We ran MACE-MPA-0 (machine-learned potential) on W incorporated on the Ti sublattice (W_Ti) in Ti-Fe-In compound TiFe₄In [F-43m, No. 216] (1 in 4) and found that its ΔE_sub is 1.6 eV.
When AsSeCl [P3m1, No. 156] is calculated with r2SCAN+D3(BJ), the average electron effective mass is 0.30 m_e.
We ran r2SCAN+SOC on the (11-20) face of Hf₂ZrC₂N [P3m1, No. 156] (9.8 Å film) and found that its N(E) within ~0.2 eV of EF is 0.285 states/eV per atom.
We ran r2SCAN+rVV10 on a sheet of SnMoSe4 [Cm] (2 layers) and found that its cleavage energy is 0.4 J m⁻².
We ran HSE06 on Ga substituting for Zr in AlB2-type ZrB2 [P6/mmm] (1 in 8) and found that its ΔE_sub is 5.5 eV.
We ran r2SCAN+rVV10 on neutral interstitial H (Hᵢ) in titanium tin selenide TiSn₄Se₁₀ [P-3m1, No. 164] (45-atom cell, from the pure elements) and found that its E_form is 0.8 eV.
We ran PBEsol+DMFT on Pd₈SbTe₂ [C2/m, No. 12] and found that its highest long-lived on-site d-electron moment in the paramagnetic (PM) phase is 0.022 Bohr magnetons, its maximum equal-time d-shell moment is 0.690 Bohr magnetons and its quasiparticle mass enhancement 1/Z is 1.040.
When a neutral Ga antisite on the S site (Ga_S) (site 1 of 2) in Y₄GaAsS₂ [P2/m, No. 10] (32-atom cell) is calculated with HISS, the N(E) within ~0.4 eV of EF is 0.291 states/eV per atom.
We ran PBEsol on a two-dimensional (2D) nanosheet of MnAsS₄ and found that its workfunction is 5.5 eV.
When the Mg-Hf-Ir compound MgHfIr₂ [Fm-3m, No. 225] is calculated with PBEsol, the average volume per atom is 16 Å^3/atom.
We ran HISS on Ni substituting for Hf in AlB2-type HfB2 [P6/mmm] (1 in 8) and found that its N(E) within ~0.4 eV of EF is 0.131 states/eV per atom.
We ran r2SCAN on the strontium yttrium selenide SrY₄Se₅ [C2/m, No. 12] and found that its shortest interatomic distance is 2.807 Å.